First-principles data

Calculations on a surface Co atom (bonded to H and 9 Co, and to Si of the adsorbate; 0.1 Å above the adsorbate-free surface's top heavy atom; one of 6 alike) beside intact adsorbed trisilylamine on uncovered (0001) face of cobalt (coverage 1.19 × 10¹⁴ cm⁻²) with r2SCAN ΔSCF on r2SCAN+rVV10 geometries (remark: its lab check passed, but had no case like this; its calibration, in a metal, may not carry over; at best metastable, as a reacted form is lower; about the mean of a spin-split line) yield a BE(Co 2p3/2) relative to the Fermi edge with single-line experimental calibration of 778.45 eV.